Calculated properties

triclinic SrGeO3 (P-1, triclinic), free holes
functional: hybrid DFT (HSE06)
remark: The holes are so heavy that they may hop rather than move in bands, which the calculation assumes
maximum power factor per unit relaxation time (PF/τ) at 300 K: 6.9 ×10¹⁰ W/(m K² s)
maximum power factor per unit relaxation time (PF/τ) at 600 K: 5.8 ×10¹⁰ W/(m K² s)
maximum power factor per unit relaxation time (PF/τ) at 900 K: 5.4 ×10¹⁰ W/(m K² s)

trigonal Ac2O3 (P-3m1, trigonal), CB electrons
functional: r2SCAN with spin–orbit coupling
maximum power factor per unit relaxation time (PF/τ) at 300 K: 20 ×10¹⁰ W/(m K² s)
maximum power factor per unit relaxation time (PF/τ) at 600 K: 48 ×10¹⁰ W/(m K² s)
maximum power factor per unit relaxation time (PF/τ) at 900 K: 71 ×10¹⁰ W/(m K² s)